Computed values

PET-OMat-S (machine-learned potential) gives ordered Ta₁.₂₅Nb₀.₇₅Pt in No. 107 a formation energy of -0.43 eV/atom.
optB86b-vdW gives HgNiSn₂Y in No. 119 a formation energy of -0.19 eV/atom.
DFT (r2SCAN) predicts that GaAl3As3Sb in Pmm2 has a formation energy of -0.47 eV/atom.
PET-OMat-S (machine-learned potential) gives SrPd2P2 in P4/mmm a formation energy of -0.83 eV/atom.
DFT (r2SCAN) gives LiMg in No. 187 a formation energy of -0.02 eV/atom.
DFT (LDA) predicts that VGaRu2 in P4/mmm has a formation energy of -0.37 eV/atom.
TPSS predicts that Al₂CaS₄ in No. 66 (remark: doubtful: it includes the strain energy of another functional's geometry) has a formation energy of -1.48 eV/atom.
PET-OMAD-S (machine-learned potential) predicts that ZrAuAg2 in I-4m2 has a formation energy of -0.25 eV/atom.
TM gives Cr₃V in No. 71 a formation energy of -0.03 eV/atom.
MS-PBEl predicts that AgMo₃ in No. 10 has a formation energy of 0.37 eV/atom.
hybrid DFT (HSE06) gives Mg₂S₃Se₂Zn₃ in No. 8 a formation energy of -1.13 eV/atom.
MS1 predicts that CHf₂N₅Nb₄ in No. 156 (remark: doubtful: it includes the strain energy of another functional's geometry) has a formation energy of -1.13 eV/atom.
PET-OMAD-S (machine-learned potential) gives AuBiSr₂ in No. 225 a formation energy of -0.84 eV/atom.
optPBE-vdW gives BiCa₂MgN in No. 123 a formation energy of -0.97 eV/atom.
MACE-MPA-0 (machine-learned potential) gives RhTa in No. 63 a formation energy of -0.46 eV/atom.
PET-MAD-S 1.6 (machine-learned potential) gives ZrTi5Ga2N2 in Amm2 a formation energy of -1.17 eV/atom.
r²SCAN+D3(BJ) gives CsRb2MgBr5 in Immm a formation energy of -2.09 eV/atom.
MACE-MPA-0 (machine-learned potential) predicts that Ce₃CrN in No. 221 has a formation energy of -0.35 eV/atom.
hybrid DFT (HSE06) gives CdNaSb in No. 194 a formation energy of -0.35 eV/atom.
DFT (LDA) predicts that CFLaO₃ in No. 189 (remark: doubtful: it includes the strain energy of another functional's geometry) has a formation energy of -3.02 eV/atom.
DFT (PBEsol) gives Ba3CuN2O in P4/mmm a formation energy of -1.03 eV/atom.
PET-OMat-S (machine-learned potential) gives Mn₂Ta₃ in No. 166 a formation energy of -0.12 eV/atom.
r²SCAN+D3(BJ) gives GeHfN₄Sn₂ in No. 8 a formation energy of -0.46 eV/atom.
DFT (PBEsol) predicts that GeN₈Sn₃Zn₄ in No. 1 has a formation energy of -0.11 eV/atom.
DFT (r2SCAN) gives Mg9InGa2 in P4/mmm a formation energy of -0.09 eV/atom.
HSE06+D3(BJ) gives CdCl₆Nb₂ in No. 12 a formation energy of -1.24 eV/atom.
BEEF-vdW predicts that ZrSnTaSe4Te2 in Cm has a formation energy of -0.66 eV/atom.
DFT (r2SCAN) predicts that Al₃GaIn₂Sb₆ in No. 21 has a formation energy of -0.25 eV/atom.
vdW-DF2 gives Al₃N₇Sc₄ in No. 166 (remark: doubtful: it includes the strain energy of another functional's geometry) a formation energy of -1.60 eV/atom.
MACE-MPA-0 (machine-learned potential) predicts that Br₂ErH in No. 194 (remark: doubtful: it includes the strain energy of another functional's geometry) has a formation energy of -1.67 eV/atom.
r²SCAN+SOC gives PdSi₂Ti₂ in No. 71 a formation energy of -0.77 eV/atom.
LAK gives Sb4GaNAs4 in I-4 (remark: doubtful: it includes the strain energy of another functional's geometry) a formation energy of 0.27 eV/atom.